Simulation summary

[r2SCAN meta-GGA] SrSnP (#11) (remark: doubtful): density of states within about 0.4 eV of the Fermi level = 0.346 states/eV per atom
[vdW-DF3-opt2] RuPdAl₂ (#123): density of states within about 0.4 eV of the Fermi level = 0.273 states/eV per atom